We ran DFT (r2SCAN) on the vacancy–nitrogen complex (V$_{O}$–N$_{O}$) in B4 zinc oxide (in its lowest form at each charge) (remark: one charge would lose its carrier to a band; not checked against measurements) and found that its charge-state transition level (+/2+) referenced to the VBM is -0.10 eV, its pressure dependence of the (+2/+1) level above E$_{V}$, d(E$_{T}$ − E$_{V}$)/dP is -13 meV/GPa and its linear pressure coefficient of E$_{CBM}$ − ε(+2/+1) is 23 meV/GPa.
When Zn on Ga's site in β-Ga2O3 (C2/m) (in its lowest form at each charge) is calculated with DD-r2SCAN (remark: not checked against measurements), the charge-state transition level (0/+) referenced to the VBM is 1.31 eV, the pressure dependence of the (+1/0) level above E$_{V}$, d(E$_{T}$ − E$_{V}$)/dP is -14 meV/GPa and the linear pressure coefficient of E$_{CBM}$ − ε(+1/0) is 59 meV/GPa.
When titanium incorporated on the molybdenum sublattice in 2H-molybdenum disulfide is calculated with r2SCAN+rVV10 with HSE06 band edges (remark: less sure for a partly filled d or f shell; this method missed its lab check), the charge-state transition level (2-/-) referenced to the VBM is 0.88 eV and the charge-state transition level (2-/-) under the CBM is 0.60 eV.
We ran r2SCAN with HSE06 band edges on an interstitial palladium atom in o-hafnium oxide (Pca2$_{1}$, orthorhombic) (remark: a lower state may be missing; less sure for a partly filled d or f shell; an unsure finite-size correction; the host's gap may be too narrow) and found that its charge-state transition level (2+/4+) referenced to the VBM is 1.21 eV and its charge-state transition level (2+/4+) under the CBM is 4.87 eV.
We ran hybrid DFT (HSE06) on an interstitial iridium atom in alpha-alumina (net spin 0 μB at charge +3 and 1 μB at charge +2, in a metastable form at charge +2) (remark: the same atoms are lower as another defect) and found that its charge-state transition level (2+/3+) referenced to the VBM is 4.62 eV and its charge-state transition level (2+/3+) under the CBM is 3.50 eV.
We ran r2SCAN with HSE06 band edges on cadmium incorporated on the carbon sublattice in 4H-silicon carbide (P6$_{3}$mc, hexagonal) (on the 2b site with 4 Si neighbours at a mean 1.88 Å) (remark: an unsure finite-size correction; the host's gap may be too narrow) and found that its charge-state transition level (3+/4+) referenced to the VBM is 0.54 eV, its charge-state transition level (3+/4+) under the CBM is 2.60 eV, its charge-state transition level (2+/3+) referenced to the VBM is 1.09 eV and its charge-state transition level (2+/3+) under the CBM is 2.04 eV.
We ran hybrid DFT (HSE06) on nitrogen incorporated in place of oxygen in an amorphous oxide of In, Ga and Zn in the atomic ratio 2:1:2 (at an O site originally bonded to Zn at 1.88 Å, Ga at 2.07 Å, In at 2.16 Å, In at 2.34 Å) (remark: a learned potential made the glass; not checked against measurements, and a related check on crystals missed; one site in one model) and found that its charge-state transition level (-/+) referenced to the VBM is 1.54 eV.
When Ta on W's site in free-standing monolayer WSe2 (2H) under 2% biaxial tension is calculated with r2SCAN+rVV10 with spin–orbit coupling (remark: a carrier spreads over the cell; such values missed their lab check), the charge-state transition level (-/0) referenced to the VBM is 0.38 eV, the charge-state transition level (-/0) under the CBM is 0.79 eV and the CTL (0/-1) w.r.t. vacuum is -4.79 eV.
We ran r2SCAN+rVV10 on r2SCAN geometries on an added Ru atom in a-MgSiO$_{3}$ (mean over cells' lowest sites) (remark: not checked against measurements; a learned potential made the glass) and found that its charge-state transition level (2+/3+) referenced to the VBM is 1.28 eV, its charge-state transition level (+/2+) referenced to the VBM is 1.65 eV and its charge-state transition level (-/+) referenced to the VBM is 2.79 eV.
When an interstitial nickel atom in wurtzite gallium nitride (net spin 1 μB at charge +1 and 0 μB at charge 0) is calculated with hybrid DFT (HSE06), the charge-state transition level (0/+) referenced to the VBM is 2.38 eV and the charge-state transition level (0/+) under the CBM is 0.83 eV.
We ran dielectric-dependent range-separated hybrid r2SCAN on a vacancy of W in free-standing monolayer WS2 (2H) under 2% biaxial compression (remark: such values missed their lab check) and found that its charge-state transition level (0/+) referenced to the VBM is 0.32 eV, its charge-state transition level (0/+) under the CBM is 2.80 eV, its CTL (+1/0) w.r.t. vacuum is -6.04 eV, its charge-state transition level (-/0) referenced to the VBM is 1.65 eV, its charge-state transition level (-/0) under the CBM is 1.47 eV and its CTL (0/-1) w.r.t. vacuum is -4.71 eV.
When phosphorus incorporated on the silicon sublattice in beta-silicon nitride (net spin 0 μB at charge -1 and 1 μB at charge -2) is calculated with DD-r2SCAN (remark: it has rearranged away from the named sites; one charge is never the lowest (negative U)), the charge-state transition level (2-/-) referenced to the VBM is 5.77 eV and the charge-state transition level (2-/-) under the CBM is 1.18 eV.